First-principles data

1. Li$_6$PO$_5$Cl (F$\bar{4}$3m): PBEsol shear modulus (Hill average) 21.28 GPa, Young's modulus (Hill average) 57.54 GPa, elastic constant C11 103.4 GPa, elastic constant C12 45.48 GPa, elastic constant C44 17.28 GPa
2. Cd$_4$HgZnSe$_6$ (P3m1): PET-OMAD-S (machine-learned potential) elastic constant C44 13.59 GPa, Poisson's ratio (Hill average) 0.367, longitudinal speed of sound in a polycrystal 3.466 km/s, transverse speed of sound in a polycrystal 1.587 km/s, elastic Debye temperature 176.9 K